DFT results

| crystal | space group | system | theory | remark | result |
|---|---|---|---|---|---|
| Pd₄Mo | No. 87 | +3% biaxial strain in the (001) plane | DFT-PBEsol | - | computed E_g 0.00 eV |
| ordered Mg₀.₂₅Cd₀.₅Hg₀.₂₅S | No. 121 | - | rev-vdW-DF2 | - | hole eff. mass (directional harmonic avg.) 0.387 m_e |
| NbTa₂CN₂ | No. 6 | - | PBEsol+DMFT | - | computed E_g 0.00 eV |
| BAl₄PSb₄ | No. 160 | - | MACE-MPA-0 (machine-learned potential) | without LO-TO splitting | highest phonon wavenumber at q = 0 (without LO–TO splitting) 455 cm⁻¹ |
| Rb3CuI2 | Immm | +0.5% biaxial strain in the (001) plane | SG4 | - | minimum optical phonon frequency ω_min at the Γ point (imaginary modes negative) 34.48 cm⁻¹ |
| Ag₂KSbSe₄ | No. 121 | -1% biaxial strain in the (100) plane | r2SCAN-L | - | strain energy per atom -7.061 meV per atom; average of the two in-plane principal stresses (tension taken as positive) 0.306 GPa |
| AlYLi₂O₄ | No. 121 | on the lattice of Li2LaAlO4 | GW (G0W0 from PBEsol) | - | computed minimum direct band gap 6.484 eV |
| TlCsO₂ | No. 166 | -0.75% biaxial strain in the (0001) plane | DFT-r2SCAN | without LO-TO splitting | highest phonon wavenumber at q = 0 (without LO–TO splitting) 418 cm⁻¹ |